With RPBE, we obtain for Ga2Rh3Ca in P6/mmm (remark: −0.83 eV on another face) a *OH adsorption energy ΔE from RPBE of -0.61 eV.
With RPBE, we obtain for Al4Ga2Ru in Cmcm (slab: large) (remark: −1.04 eV and −1.42 eV on other faces) a *OH adsorption energy ΔE from RPBE of -1.42 eV.
With RPBE, we obtain for a (001)-oriented GaAu2Ge3As surface in Pmma a *OH adsorption energy ΔE from RPBE of -0.59 eV.
Calculations on Ag2Pt3P in P4332 with RPBE (remark: +0.19 eV on another face) yield a *OH adsorption energy ΔE from RPBE of -0.17 eV.
With RPBE, we obtain for a (001)-oriented AlAu2Ge3As surface in Pmma (slab: large) a *OH adsorption energy ΔE from RPBE of 1.03 eV.
Calculations on a (20-1)-oriented Co3Ge4 surface in C2/m with RPBE yield a *OH adsorption energy ΔE from RPBE of 0.06 eV, an E_ads(Cl) from RPBE of -0.53 eV and a RPBE adsorption energy of Cl relative to that of OH of -0.59 eV.
With RPBE, we obtain for the (211) surface of Ni2B in I4/mcm (slab: large) a *OH adsorption energy ΔE from RPBE of -0.39 eV.
Calculations on the (001) surface of Cs3Pd6Se8 in Amm2 (slab: large) with RPBE (remark: relaxed again to a c axis 10% longer than its try's) yield a *OH adsorption energy ΔE from RPBE of 1.10 eV, a *OOH adsorption energy ΔE from RPBE of 4.32 eV and a difference in adsorption energies ΔΔE_ads(OH − OOH) at the RPBE level of -3.21 eV.